Relaxed structures from a DFT study of a Ga vacancy near the interface of HfO2 on GaN(0001)

They can include metastable forms and reference structures, such as a clean host or a free molecule. Learned potentials proposed many of the starting structures, and made any amorphous part.

A periodic cell (Ga74H4Hf36N75O73, charge +4, net moment 1 μB), relaxed in HSE06:
262
Lattice="11.4785 0 0 -0.4415 11.47 0 0.3635 -0.1144 23.3649" pbc="T T T"
N 8.909 2.63 0.018
N 5.765 3.439 0.044
N 6.72 0.449 0.068
N 0.576 1.649 0.116
N 2.56 4.033 0.133
N 10.941 4.756 0.126
N 4.864 6.428 0.127
N 10.264 7.895 0.061
N 0.988 10.291 0.099
N 8 5.667 0.248
N 1.84 7.076 0.235
N 7.003 8.655 0.201
N 4.16 9.367 0.203
N 3.65 1.021 0.308
N 9.331 10.964 0.287
Ga 4.364 4.608 0.733
Ga 0.54 8.475 0.716
Ga 8.83 9.108 0.678
Ga 2.794 10.633 0.741
Ga 8.482 0.873 0.775
Ga 5.383 1.666 0.826
Ga 10.697 2.941 0.764
Ga 7.538 3.819 0.759
Ga 1.223 5.29 0.818
Ga 9.82 6.142 0.812
Ga 5.845 10.111 0.829
Ga 2.236 2.238 0.883
Ga -0.343 11.445 0.944
Ga 6.634 6.881 0.951
Ga 3.563 7.653 0.951
N 8.465 0.777 2.733
N 7.571 3.822 2.732
N 4.444 4.589 2.731
N 0.503 8.415 2.704
N 8.886 9.154 2.685
N 2.731 10.69 2.732
N 5.373 1.556 2.762
N 2.263 2.268 2.811
N 10.665 3.012 2.75
N 1.342 5.326 2.767
N 9.771 6.117 2.764
N 5.827 9.992 2.777
N -0.379 11.443 2.842
N 6.662 6.864 2.855
N 3.581 7.636 2.865
Ga 6.709 0.293 3.399
Ga 3.61 1 3.382
Ga 0.494 1.765 3.436
Ga 8.899 2.544 3.389
Ga 5.801 3.334 3.371
Ga 2.685 4.064 3.377
Ga 11.068 4.802 3.389
Ga 8.025 5.585 3.404
Ga 4.893 6.338 3.433
Ga 1.775 7.115 3.377
Ga 10.213 7.911 3.357
Ga 7.141 8.688 3.371
Ga 4.061 9.452 3.382
Ga 0.974 10.169 3.385
Ga 9.311 10.926 3.377
N 3.609 0.997 5.343
N 5.813 3.284 5.339
N 2.699 4.045 5.342
N 10.206 7.881 5.33
N 7.147 8.651 5.338
N 4.051 9.419 5.343
N 0.948 10.165 5.339
N 9.326 10.923 5.339
N 6.704 0.236 5.35
N 0.496 1.757 5.386
N 8.894 2.518 5.363
N 11.09 4.802 5.359
N 8.026 5.566 5.366
N 4.918 6.337 5.423
N 1.793 7.099 5.351
Ga 4.463 4.506 5.926
Ga 6.736 6.873 5.923
Ga 3.552 7.65 5.893
Ga 2.707 10.685 5.942
Ga 8.466 0.725 5.988
Ga 5.379 1.49 5.969
Ga 2.269 2.253 5.966
Ga 10.652 3.028 6.007
Ga 7.573 3.782 5.989
Ga 1.374 5.303 5.971
Ga 9.794 6.098 5.975
Ga 0.477 8.395 5.962
Ga 8.904 9.155 5.997
Ga 5.825 9.919 5.956
Ga 11.089 11.431 5.966
N 5.396 1.457 7.936
N 2.281 2.242 7.932
N 4.481 4.521 7.925
N 9.793 6.081 7.947
N 6.714 6.844 7.943
N 3.568 7.608 7.913
N 0.48 8.383 7.923
N 5.824 9.87 7.915
N 2.703 10.656 7.887
N 11.091 11.427 7.931
N 8.469 0.686 7.954
N 10.658 3.017 7.991
N 7.566 3.761 7.97
N 1.398 5.279 7.959
N 8.904 9.138 7.973
Ga 4.923 6.33 8.104
Ga 3.615 0.954 8.508
Ga 8.038 5.549 8.543
Ga 1.788 7.095 8.461
Ga 4.039 9.396 8.466
Ga 0.941 10.168 8.531
Ga 6.717 0.16 8.578
Ga 0.516 1.718 8.557
Ga 8.889 2.455 8.568
Ga 5.79 3.24 8.559
Ga 2.734 4.003 8.56
Ga 11.096 4.809 8.592
Ga 10.21 7.858 8.609
Ga 7.148 8.634 8.594
Ga 9.359 10.913 8.634
O 1.577 7.044 10.334
N 3.636 0.941 10.443
N 4.087 9.616 10.378
N 0.519 1.703 10.543
N 5.769 3.193 10.52
N 2.754 3.961 10.544
N 8.075 5.497 10.498
N 0.941 10.159 10.487
N 6.75 0.068 10.56
N 8.877 2.413 10.55
N 11.128 4.787 10.611
N 10.211 7.839 10.586
N 7.179 8.615 10.562
N 9.394 10.927 10.628
N 4.534 6.58 10.836
Ga 10.652 2.976 11.047
Ga 7.547 3.715 11.01
Ga 5.421 1.324 11.103
Ga 2.289 2.125 11.094
Ga 1.457 5.283 11.066
Ga 0.498 8.411 11.07
Ga 2.676 10.67 11.118
Ga 8.449 0.625 11.262
Ga 9.83 6.055 11.287
Ga 7.211 6.927 11.313
Ga 8.971 9.172 11.324
Ga 5.788 9.777 11.27
Ga 11.15 11.41 11.289
Ga 4.366 3.974 11.524
N 3.939 7.224 11.488
O 2.084 5.703 12.701
O 7.471 3.582 12.846
O 5.429 1.12 12.905
O 10.572 2.821 12.92
O 6.498 6.616 12.902
O 0.779 8.543 12.932
H 8.879 9.17 12.874
O 2.633 10.801 12.934
O 2.486 1.984 12.97
O 5.327 9.243 12.96
O 9.289 6.291 13.058
O 0.408 0.053 13.162
O 8.322 0.64 13.259
O 4.707 4.018 13.281
Hf 8.842 2.505 13.943
Hf 0.693 2.027 14.009
Hf 1.258 6.87 13.976
Hf 3.957 0.854 14.076
Hf 6.506 4.916 14.086
Hf 1.21 10.121 14.323
Hf 5.641 7.949 14.356
O 4.737 6.138 14.534
O 11.29 5.804 14.699
O 1.586 3.652 14.789
O 7.159 9.168 14.911
O 8.488 4.233 15.002
Hf 9.321 6.121 15.033
Hf 7.167 11.262 15.089
Hf 3.711 4.466 15.189
O 2.877 10.751 15.346
O 10.353 2.015 15.358
O 1.542 8.296 15.44
O 2.354 5.998 15.465
O 7.249 6.451 15.497
O 5.627 0.44 15.553
O 1.342 0.989 15.584
O 3.89 2.323 15.621
O 7.829 1.784 15.737
O 5.77 4.061 15.782
O 11.304 10.044 15.787
O 4.382 8.521 16.004
O 8.774 10.815 16.133
Hf 0.705 4.758 16.296
O 9.679 7.783 16.305
Hf 11.102 0.262 16.725
O 10.045 4.938 16.797
Hf 7.957 8.858 16.761
Hf 4.253 10.485 16.826
Hf 5.879 2.203 16.86
Hf 3.019 7.296 16.892
Hf 9.261 2.981 17.017
O 6.381 10.278 17.033
O 2.594 4.176 17.063
O 4.51 5.762 17.093
Hf 2.431 2.06 17.216
Hf 0.017 8.554 17.242
O 0.241 3.135 17.327
Hf 6.582 5.521 17.456
O 0.597 6.443 17.466
O 7.401 3.519 17.601
O 3.611 0.471 17.84
O 6.817 7.574 17.904
O 2.009 8.882 17.875
O 1.038 0.895 18.11
O 9.896 1.396 18.079
O 4.373 2.783 18.237
O 10.68 10.191 18.181
O 6.144 0.874 18.372
O 8.382 5.921 18.642
Hf 10.334 5.752 18.733
O 8.233 9.533 18.707
Hf 3.672 4.727 18.812
O 4.507 9.763 18.75
O 3.066 6.72 18.903
O 10.582 7.734 19.087
O 5.717 4.953 19.217
Hf 6.432 10.543 19.175
Hf 11.534 2.284 19.264
O 2.013 3.212 19.342
O 10.109 3.807 19.381
Hf 4.366 1.037 19.745
Hf 2.91 8.894 19.71
Hf 7.877 7.6 19.798
Hf 9.72 10.482 19.94
O 8.388 0.152 20.396
O 2.538 10.705 20.445
O 11.339 0.618 20.479
O 6.471 8.928 20.48
O 5.583 2.46 20.728
O 5.795 0.004 20.765
O 9.986 5.957 20.907
O 1.478 7.925 20.892
O 3.857 4.709 20.962
O 4.075 7.874 21.042
O 9.113 8.724 20.98
O 2.845 1.571 21.149
Hf 6.102 4.386 21.147
O 1.308 5.282 21.055
O 11.278 9.831 21.127
O 11.569 2.964 21.25
O 7.936 3.459 21.177
O 6.876 6.435 21.188
Hf 10.936 7.816 21.272
Hf 7.175 1.335 21.493
Hf 2.056 3.446 21.499
Hf 1.487 -0.075 21.594
Hf 9.937 4.016 21.595
Hf 2.711 6.482 21.614
Hf 5.771 8.04 22.113
H 8.219 5.801 22.631
H 9.777 10.901 22.642
H 3.979 1.013 22.661

A periodic cell (Ga74H4Hf36N75O73, charge +3), relaxed in HSE06:
262
Lattice="11.4785 0 0 -0.4415 11.47 0 0.3635 -0.1144 23.3649" pbc="T T T"
N 8.906 2.63 0.022
N 5.764 3.438 0.047
N 6.716 0.451 0.07
N 0.572 1.646 0.123
N 2.558 4.033 0.133
N 10.936 4.758 0.131
N 4.863 6.428 0.123
N 10.259 7.897 0.066
N 0.984 10.292 0.102
N 1.836 7.078 0.231
N 7 8.657 0.201
N 4.157 9.37 0.202
N 3.647 1.022 0.309
N 7.997 5.669 0.252
N 9.327 10.964 0.293
Ga 4.362 4.608 0.735
Ga 0.537 8.476 0.722
Ga 8.825 9.109 0.688
Ga 2.79 10.634 0.746
Ga 8.478 0.874 0.782
Ga 5.379 1.666 0.833
Ga 10.693 2.941 0.77
Ga 7.536 3.82 0.765
Ga 1.221 5.292 0.82
Ga 9.816 6.144 0.819
Ga 5.841 10.112 0.834
Ga 2.232 2.239 0.886
Ga 3.56 7.654 0.949
Ga 6.63 6.884 0.952
Ga -0.347 11.444 0.952
N 8.46 0.778 2.738
N 7.566 3.824 2.737
N 4.439 4.589 2.728
N 0.499 8.416 2.707
N 8.88 9.155 2.692
N 2.726 10.69 2.731
N 5.369 1.556 2.766
N 2.258 2.269 2.813
N 10.661 3.013 2.754
N 1.339 5.327 2.768
N 9.766 6.118 2.769
N 5.823 9.993 2.778
N -0.384 11.442 2.847
N 6.658 6.866 2.853
N 3.576 7.637 2.857
Ga 6.703 0.292 3.409
Ga 3.605 0.998 3.391
Ga 0.49 1.765 3.444
Ga 8.894 2.545 3.398
Ga 5.794 3.336 3.381
Ga 2.682 4.065 3.385
Ga 11.064 4.804 3.396
Ga 8.017 5.588 3.414
Ga 4.888 6.34 3.437
Ga 1.774 7.117 3.386
Ga 10.209 7.912 3.367
Ga 7.134 8.687 3.384
Ga 4.055 9.451 3.389
Ga 0.971 10.168 3.395
Ga 9.306 10.927 3.387
N 3.603 0.994 5.346
N 5.805 3.287 5.345
N 2.696 4.046 5.347
N 10.201 7.882 5.336
N 7.138 8.649 5.344
N 4.046 9.418 5.337
N 0.944 10.165 5.344
N 9.321 10.923 5.345
N 6.697 0.235 5.355
N 0.491 1.758 5.39
N 8.889 2.519 5.368
N 11.085 4.803 5.364
N 8.017 5.569 5.373
N 4.912 6.338 5.408
N 1.791 7.101 5.352
Ga 4.46 4.52 5.942
Ga 6.716 6.872 5.942
Ga 3.554 7.651 5.917
Ga 8.457 0.724 5.999
Ga 5.371 1.49 5.979
Ga 2.267 2.252 5.976
Ga 10.648 3.029 6.017
Ga 7.566 3.784 5.997
Ga 1.371 5.307 5.98
Ga 9.787 6.1 5.984
Ga 0.475 8.395 5.973
Ga 8.895 9.154 6.008
Ga 5.811 9.916 5.977
Ga 2.709 10.678 5.963
Ga 11.086 11.43 5.976
N 5.387 1.459 7.938
N 2.276 2.24 7.936
N 4.475 4.528 7.932
N 3.562 7.611 7.902
N 0.475 8.383 7.931
N 5.814 9.87 7.919
N 2.699 10.652 7.893
N 11.084 11.428 7.937
N 8.461 0.688 7.96
N 10.652 3.019 7.997
N 7.56 3.764 7.974
N 1.391 5.282 7.962
N 9.784 6.083 7.953
N 6.7 6.844 7.954
N 8.898 9.138 7.978
Ga 4.904 6.34 8.182
Ga 3.609 0.943 8.527
Ga 1.796 7.103 8.473
Ga 0.944 10.171 8.543
Ga 6.703 0.154 8.592
Ga 0.513 1.718 8.566
Ga 8.882 2.455 8.575
Ga 5.78 3.24 8.562
Ga 2.726 4.002 8.565
Ga 11.092 4.813 8.6
Ga 8.027 5.554 8.55
Ga 10.205 7.862 8.619
Ga 7.135 8.642 8.604
Ga 4.033 9.401 8.579
Ga 9.353 10.914 8.641
O 1.557 7.03 10.34
N 4.029 9.429 10.436
N 3.624 0.939 10.455
N 5.762 3.2 10.519
N 2.737 3.958 10.544
N 8.06 5.505 10.507
N 0.94 10.166 10.493
N 6.743 0.075 10.562
N 0.513 1.708 10.55
N 8.871 2.418 10.558
N 11.116 4.79 10.618
N 10.205 7.845 10.595
N 7.168 8.634 10.568
N 9.391 10.932 10.633
N 4.559 6.47 10.691
Ga 10.646 2.979 11.049
Ga 7.537 3.718 11.012
Ga 5.406 1.319 11.098
Ga 2.292 2.115 11.097
Ga 1.45 5.282 11.073
Ga 0.502 8.419 11.064
Ga 2.744 10.594 11.089
Ga 5.681 9.763 11.226
Ga 8.432 0.619 11.252
Ga 9.818 6.064 11.291
Ga 7.18 6.943 11.297
Ga 8.952 9.178 11.327
Ga 11.157 11.408 11.286
N 4.043 7.173 11.366
Ga 4.363 4.014 11.498
O 2.084 5.688 12.714
O 5.43 1.151 12.91
O 10.568 2.829 12.925
O 7.469 3.598 12.852
O 6.507 6.642 12.913
O 0.774 8.541 12.935
H 8.89 9.172 12.88
O 2.617 10.815 12.925
O 2.478 1.995 12.981
O 5.361 9.319 13.004
O 9.296 6.276 13.073
O 0.4 0.06 13.172
O 8.319 0.637 13.261
O 4.704 4.04 13.265
Hf 8.834 2.504 13.931
Hf 0.689 2.03 14.004
Hf 1.262 6.873 13.972
Hf 3.949 0.848 14.056
Hf 6.499 4.933 14.085
Hf 5.635 7.977 14.341
Hf 1.209 10.123 14.304
O 4.736 6.15 14.54
O 11.297 5.813 14.714
O 1.583 3.659 14.794
O 7.172 9.153 14.927
O 8.501 4.22 15.014
Hf 9.323 6.116 15.039
Hf 3.699 4.466 15.149
Hf 7.153 11.254 15.067
O 2.864 10.755 15.35
O 10.343 2.013 15.358
O 1.537 8.296 15.445
O 5.622 0.435 15.548
O 2.358 6.004 15.469
O 7.259 6.429 15.514
O 1.333 1.008 15.592
O 3.886 2.323 15.614
O 7.814 1.78 15.729
O 5.754 4.065 15.774
O 11.308 10.055 15.787
O 4.378 8.532 16.007
O 8.766 10.825 16.125
Hf 0.713 4.768 16.303
O 9.683 7.786 16.31
Hf 11.099 0.273 16.72
Hf 5.869 2.207 16.841
O 10.049 4.936 16.808
Hf 7.97 8.876 16.768
Hf 4.244 10.492 16.822
Hf 3.025 7.302 16.893
Hf 9.246 2.986 16.995
O 6.375 10.279 17.037
O 2.608 4.187 17.058
O 4.525 5.791 17.114
Hf 2.425 2.07 17.204
Hf 0.019 8.564 17.234
O 0.259 3.138 17.327
Hf 6.584 5.533 17.452
O 0.594 6.45 17.476
O 7.394 3.524 17.59
O 3.605 0.48 17.84
O 6.829 7.585 17.909
O 2.01 8.888 17.876
O 1.037 0.9 18.113
O 9.894 1.414 18.076
O 4.374 2.788 18.236
O 10.673 10.196 18.178
O 6.139 0.883 18.368
Hf 10.333 5.761 18.738
O 8.38 5.922 18.652
O 8.229 9.551 18.716
Hf 3.682 4.736 18.808
O 4.502 9.773 18.753
O 3.057 6.725 18.912
O 10.571 7.744 19.093
O 5.723 4.954 19.224
Hf 6.426 10.553 19.172
Hf 11.536 2.292 19.261
O 2.015 3.227 19.345
O 10.123 3.823 19.4
Hf 4.366 1.053 19.736
Hf 2.907 8.905 19.71
Hf 7.879 7.61 19.798
Hf 9.718 10.493 19.941
O 8.385 0.165 20.401
O 2.529 10.711 20.449
O 11.338 0.626 20.478
O 6.468 8.936 20.481
O 5.583 2.472 20.728
O 5.791 0.018 20.763
O 9.982 5.969 20.917
O 1.47 7.936 20.891
O 3.852 4.722 20.962
O 4.07 7.885 21.044
O 9.109 8.738 20.987
O 2.844 1.578 21.15
Hf 6.105 4.397 21.149
O 1.295 5.29 21.066
O 11.272 9.842 21.134
O 7.938 3.471 21.183
O 6.877 6.446 21.188
O 11.575 2.963 21.257
Hf 10.929 7.827 21.276
Hf 7.171 1.345 21.498
Hf 2.06 3.455 21.494
Hf 1.482 -0.065 21.599
Hf 9.946 4.025 21.598
Hf 2.704 6.491 21.607
Hf 5.769 8.046 22.113
H 8.221 5.801 22.634
H 9.772 10.896 22.648
H 3.978 1.014 22.662

A periodic cell (Ga74H4Hf36N75O73, charge +3), relaxed in HSE06:
262
Lattice="11.4785 0 0 -0.4415 11.47 0 0.3635 -0.1144 23.3649" pbc="T T T"
N 8.908 2.636 0.023
N 5.764 3.446 0.046
N 6.719 0.456 0.066
N 0.575 1.657 0.12
N 2.559 4.038 0.133
N 10.938 4.761 0.129
N 4.864 6.433 0.124
N 10.261 7.901 0.06
N 0.985 10.298 0.096
N 7.999 5.672 0.249
N 1.838 7.081 0.229
N 7.003 8.66 0.196
N 4.159 9.375 0.198
N 3.65 1.029 0.305
N 9.329 10.972 0.287
Ga 4.362 4.614 0.736
Ga 0.538 8.48 0.715
Ga 8.829 9.115 0.681
Ga 2.792 10.64 0.739
Ga 8.48 0.881 0.78
Ga 5.382 1.673 0.829
Ga 10.695 2.948 0.771
Ga 7.536 3.825 0.764
Ga 1.222 5.296 0.818
Ga 9.818 6.148 0.815
Ga 5.844 10.117 0.827
Ga 2.235 2.244 0.888
Ga 3.561 7.659 0.946
Ga -0.345 11.452 0.947
Ga 6.634 6.888 0.95
N 8.463 0.784 2.736
N 7.568 3.829 2.735
N 4.442 4.595 2.728
N 0.5 8.423 2.699
N 8.885 9.162 2.685
N 2.728 10.699 2.724
N 5.372 1.563 2.763
N 2.262 2.275 2.813
N 10.663 3.018 2.755
N 1.341 5.331 2.765
N 9.77 6.123 2.765
N 5.827 10.001 2.77
N -0.381 11.449 2.842
N 6.662 6.872 2.851
N 3.579 7.643 2.855
Ga 6.706 0.299 3.407
Ga 3.609 1.005 3.389
Ga 0.494 1.771 3.443
Ga 8.896 2.55 3.398
Ga 5.797 3.342 3.381
Ga 2.685 4.071 3.384
Ga 11.067 4.81 3.395
Ga 8.022 5.593 3.409
Ga 4.892 6.347 3.433
Ga 1.772 7.122 3.375
Ga 10.211 7.919 3.362
Ga 7.139 8.696 3.376
Ga 4.06 9.461 3.377
Ga 0.974 10.175 3.388
Ga 9.31 10.933 3.383
N 3.609 1.003 5.343
N 5.809 3.294 5.346
N 2.701 4.052 5.346
N 1.787 7.105 5.336
N 10.204 7.888 5.331
N 7.144 8.66 5.335
N 4.052 9.432 5.323
N 0.949 10.171 5.337
N 9.325 10.93 5.342
N 6.701 0.243 5.353
N 0.496 1.764 5.389
N 8.891 2.525 5.368
N 11.089 4.808 5.362
N 8.024 5.572 5.367
N 4.917 6.347 5.407
Ga 4.464 4.526 5.941
Ga 6.73 6.882 5.929
Ga 3.548 7.667 5.887
Ga 8.461 0.73 5.998
Ga 5.376 1.497 5.981
Ga 2.272 2.259 5.976
Ga 10.651 3.033 6.015
Ga 7.569 3.791 6
Ga 1.376 5.313 5.977
Ga 9.792 6.105 5.981
Ga 0.478 8.401 5.966
Ga 8.899 9.161 6.005
Ga 5.816 9.922 5.973
Ga 2.713 10.687 5.957
Ga 11.091 11.436 5.973
N 11.533 -0.038 7.933
N 5.394 1.469 7.941
N 2.284 2.247 7.937
N 4.482 4.548 7.939
N 6.713 6.855 7.935
N 3.553 7.633 7.851
N 0.48 8.387 7.924
N 5.822 9.872 7.916
N 2.704 10.661 7.886
N 8.466 0.692 7.959
N 10.656 3.021 7.996
N 7.562 3.77 7.979
N 1.398 5.286 7.96
N 9.789 6.086 7.951
N 8.905 9.142 7.976
Ga 4.907 6.375 8.118
Ga 3.616 0.947 8.527
Ga 1.806 7.11 8.461
Ga 0.951 10.175 8.538
Ga 6.707 0.156 8.592
Ga 0.519 1.722 8.563
Ga 8.884 2.46 8.575
Ga 5.78 3.252 8.574
Ga 2.735 4.008 8.571
Ga 11.098 4.816 8.594
Ga 8.03 5.562 8.551
Ga 10.214 7.866 8.613
Ga 7.144 8.643 8.607
Ga 4.035 9.404 8.564
Ga 9.36 10.918 8.637
O 1.597 7.03 10.333
N 4.031 9.401 10.422
N 3.633 0.927 10.455
N 0.517 1.704 10.547
N 5.758 3.205 10.536
N 8.076 5.505 10.508
N 4.589 6.917 10.451
N 0.95 10.163 10.488
N 6.747 0.063 10.562
N 8.873 2.418 10.558
N 2.744 3.943 10.553
N 11.13 4.786 10.612
N 10.226 7.843 10.589
N 7.194 8.629 10.577
N 9.402 10.936 10.629
Ga 10.652 2.975 11.046
Ga 7.54 3.721 11.013
Ga 5.414 1.313 11.1
Ga 2.297 2.104 11.091
Ga 1.464 5.281 11.063
Ga 0.529 8.411 11.055
Ga 2.757 10.577 11.086
Ga 8.434 0.615 11.249
Ga 5.679 9.735 11.217
Ga 9.842 6.06 11.28
N 4.386 6.29 11.328
Ga 7.257 6.953 11.346
Ga 8.978 9.185 11.323
Ga 11.168 11.404 11.281
Ga 4.354 3.998 11.549
O 2.073 5.699 12.708
O 5.441 1.116 12.912
O 10.573 2.827 12.923
O 7.47 3.59 12.852
O 6.519 6.618 12.926
O 0.784 8.538 12.931
H 8.92 9.174 12.878
O 2.622 10.809 12.922
O 2.482 1.987 12.979
O 5.326 9.253 12.981
O 9.294 6.296 13.056
O 0.405 0.056 13.169
O 8.325 0.632 13.262
O 4.708 3.97 13.318
Hf 8.839 2.498 13.929
Hf 0.693 2.025 14.002
Hf 1.252 6.869 13.975
Hf 3.953 0.845 14.055
Hf 6.494 4.908 14.097
Hf 5.626 7.954 14.344
Hf 1.21 10.119 14.297
O 4.735 6.124 14.533
O 11.287 5.798 14.704
O 1.586 3.652 14.795
O 7.154 9.155 14.917
O 8.497 4.219 15.008
Hf 9.316 6.117 15.03
Hf 7.156 11.254 15.068
Hf 3.703 4.455 15.179
O 2.864 10.75 15.346
O 10.343 2.006 15.356
O 2.353 5.995 15.466
O 7.256 6.427 15.521
O 1.524 8.291 15.45
O 5.623 0.426 15.555
O 1.333 1.005 15.594
O 3.89 2.311 15.629
O 7.814 1.779 15.729
O 5.763 4.061 15.804
O 11.305 10.054 15.779
O 4.365 8.513 16.01
O 8.762 10.814 16.126
Hf 0.705 4.758 16.297
O 9.678 7.783 16.302
Hf 11.096 0.267 16.717
O 10.042 4.939 16.803
Hf 7.953 8.859 16.761
Hf 4.24 10.476 16.819
Hf 5.872 2.194 16.852
Hf 3.007 7.288 16.9
Hf 9.25 2.981 16.999
O 6.37 10.268 17.038
O 2.594 4.173 17.067
O 4.508 5.773 17.11
Hf 2.426 2.055 17.209
Hf 0.016 8.561 17.224
O 0.237 3.136 17.328
Hf 6.58 5.518 17.458
O 0.599 6.445 17.467
O 7.4 3.513 17.602
O 3.607 0.466 17.841
O 6.817 7.574 17.913
O 2.006 8.883 17.879
O 1.032 0.896 18.113
O 9.89 1.403 18.076
O 4.367 2.776 18.246
O 10.675 10.192 18.173
O 6.145 0.878 18.378
O 8.379 5.917 18.648
Hf 10.332 5.755 18.733
O 8.229 9.536 18.707
Hf 3.672 4.723 18.814
O 4.5 9.765 18.753
O 3.053 6.715 18.918
O 10.576 7.736 19.086
O 5.715 4.944 19.225
Hf 6.426 10.541 19.17
Hf 11.529 2.288 19.262
O 2.003 3.224 19.35
O 10.115 3.818 19.397
Hf 4.365 1.039 19.74
Hf 2.905 8.898 19.711
Hf 7.877 7.6 19.797
Hf 9.718 10.484 19.934
O 8.386 0.153 20.395
O 2.532 10.707 20.447
O 11.333 0.621 20.478
O 6.469 8.928 20.48
O 5.58 2.461 20.734
O 5.792 0.005 20.765
O 9.977 5.966 20.912
O 1.472 7.929 20.892
O 3.849 4.711 20.965
O 4.071 7.879 21.043
O 9.11 8.731 20.98
O 2.841 1.574 21.146
O 1.294 5.285 21.067
O 11.276 9.835 21.123
O 7.935 3.461 21.18
Hf 6.101 4.386 21.152
O 6.873 6.438 21.188
O 11.565 2.959 21.257
Hf 10.931 7.82 21.271
Hf 7.172 1.333 21.49
Hf 2.049 3.448 21.501
Hf 1.482 -0.07 21.593
Hf 9.938 4.022 21.598
Hf 2.706 6.484 21.607
Hf 5.769 8.044 22.112
H 8.22 5.805 22.631
H 9.772 10.909 22.642
H 3.977 1.024 22.659
